Simulation summary

compound; symmetry; system; method; remark; E_f [eV]
monoclinic MgZrTiO5; Cm; neutral titanium on the zirconium site (site 1 of 2), 48-atom cell, chemical potentials of the pure elements; GGA-PBEsol; -; 0.70
tetragonal Ir8Co; I4/mmm; neutral cobalt on the iridium site (next to 2 Co and 10 Ir), 27-site supercell, μ_Ir at the Ir-rich limit; r²SCAN; -; -0.82
trigonal Mg3Y3PtCuAl; P3; neutral aluminum on the magnesium site, 27-atom cell, chemical potentials of the pure elements; GGA-PBEsol; -; -0.67
cubic CaPd7; Fm-3m; neutral vacancy on the palladium sublattice (next to 12 Pd), 32-site supercell, μ_Pd at the Pd-rich limit; r2SCAN+SOC; -; 2.03
monoclinic Na2CdSnO4; P2/m; neutral tin on the cadmium site, 32-atom cell, chemical potentials of the pure elements; HSE06; doubtful: it includes the strain energy of another functional's geometry; 1.82
In8N5As3; P3m1; neutral N vacancy (site 1 of 5), 48-atom cell, from the pure elements; r2SCAN+SOC; -; 0.49
BaPtSn3; I4mm; neutral Pt vacancy, 25-atom cell, from the pure elements; r2SCAN+rVV10+SOC; -; 2.18
trigonal Hf2ZrC2N; P-3m1; neutral nitrogen on the carbon site, 24-atom cell, chemical potentials of the pure elements; mBEEF; doubtful: it includes the strain energy of another functional's geometry; -1.70
tetragonal Ba2CuO2F2; I4/mmm; neutral vacancy on the fluorine sublattice, 35-atom cell, chemical potentials of the pure elements; SevenNet-0 (machine-learned potential); -; 4.36
orthorhombic WMo3Se8; Imm2; neutral tungsten on the molybdenum site (site 1 of 2), 24-atom cell, chemical potentials of the pure elements; r2SCAN+rVV10; -; 0.43
rhombohedral Ti2TaNbC3; R3m; neutral vacancy on the tantalum sublattice, 28-atom cell, chemical potentials of the pure elements; GGA-PBEsol; -; 6.45
tetragonal ZnAl; P4/nmm; neutral aluminum on the zinc site, 32-site supercell, μ_Al at the Al-rich limit; HSE06; doubtful: it includes the strain energy of another functional's geometry; 0.12